Simulation summary

| Crystal | Symmetry | System | Theory | Remark | Q (V_Ta mechanism, equilibrium, Ta-rich, from the most stable site) [eV] | Q (V_C mechanism, equilibrium, Ta-rich, from the most stable site) [eV] | Q (V_Ta mechanism, equilibrium, C-rich, from the most stable site) [eV] | Q (V_C mechanism, equilibrium, C-rich, from the most stable site) [eV] |
|---|---|---|---|---|---|---|---|---|
| tantalum monocarbide | Fm3̄m | Os impurity, element-rich limits at μi = μi(pure element) or where a vacancy formation energy reaches zero, other compounds neglected | optB86b-vdW on r2SCAN geometries | the same calculation in r2SCAN missed its lab check | 7.57 | 5.53 | 6.98 | 7.33 |